Computed values

r2SCAN meta-GGA run on LaScCu2O4 [P-3m1] finished: formation energy from the elements = -2.40 eV atom⁻¹